DFT results

- tetragonal Ge2 Hg2 S1 Te3 in P4/mmm, No. 123: LDA (remark: doubtful: it includes the strain energy of another functional's geometry) formation energy -0.1 eV per atom
- monoclinic Pt1 Se6 V2 in C2/m, No. 12, FM: rev-vdW-DF2 formation energy -0.6 eV per atom
- tetragonal Ca1 P2 Rh1 Ti1 in I-4m2, No. 119: MACE-MPA-0 (machine-learned potential) formation energy -1.0 eV per atom
- monoclinic In4 N3 P1 in Cm, No. 8: MACE-MPA-0 (machine-learned potential) formation energy 0.1 eV per atom
- orthorhombic Ge1 Mg1 P2 in Amm2, No. 38: r²SCAN formation energy -0.3 eV per atom
- PdSnSe4 in P21/c: rVV10 formation energy -0.2 eV per atom
- Cs2Ca2H2Cl3F in Cmcm: HSE06 formation energy -1.9 eV per atom
- orthorhombic Ir1 Ni1 Sr1 in Imma, No. 74: HSE06 formation energy -0.1 eV per atom
- monoclinic Hf2 Nb1 S1 Se2 Te3 in Cm, No. 8: r²SCAN (remark: doubtful: it includes the strain energy of another functional's geometry) formation energy -1.1 eV per atom
- monoclinic Hf1 Se2 Te2 Zr1 in Cm, No. 8: r²SCAN+D3(BJ) formation energy -1.3 eV per atom
- monoclinic Ag1 Ga1 Mg1 Te3 in Cm, No. 8: PET-MAD-S 1.6 (machine-learned potential) formation energy -0.6 eV per atom
- tetragonal Al2 N5 Sc2 Y1 in I4/mmm, No. 139: r²SCAN+rVV10 (remark: doubtful: it includes the strain energy of another functional's geometry) formation energy -1.7 eV per atom
- tetragonal Al1 Ti1 W6 in P4/mmm, No. 123: MACE-MPA-0 (machine-learned potential) formation energy 0.0 eV per atom
- hexagonal Au1 Cu1 Ti1 in P6/mmm, No. 191: r²SCAN formation energy -0.2 eV per atom
- orthorhombic Bi2 Ge1 La6 in Amm2, No. 38: r²SCAN formation energy -0.8 eV per atom
- BaLaC in P4/nmm: HSE06 (remark: doubtful: it includes the strain energy of another functional's geometry) formation energy 0.2 eV per atom
- tetragonal Co3 Fe3 Ni2 Pt2 in P4mm, No. 99: TM (remark: doubtful: it includes the strain energy of another functional's geometry) formation energy -0.1 eV per atom
- FeGa2 in P4/mmm: MACE-MPA-0 (machine-learned potential) (remark: not the ground state) formation energy -0.2 eV per atom
- orthorhombic As4 In2 Mg1 Sn1 in Aem2, No. 39: HSE06 formation energy -0.4 eV per atom
- hexagonal Ag1 Au1 Mg3 Rh1 Y3 in P-6, No. 174: HSE06 (remark: doubtful: it includes the strain energy of another functional's geometry) formation energy -0.6 eV per atom
- NbCoNi in Cmcm: HSE06 formation energy 0.1 eV per atom
- orthorhombic Fe1 Na2 S4 Sn1 in Fmm2, No. 42: PET-OMat-S (machine-learned potential) formation energy -0.7 eV per atom
- tetragonal Al4 Ge1 Pt1 in P4/mmm, No. 123: r²SCAN formation energy -0.5 eV per atom
- tetragonal Al2 Co1 Fe1 Mn2 Ni2 in P-4m2, No. 115: GGA-PBEsol formation energy -0.3 eV per atom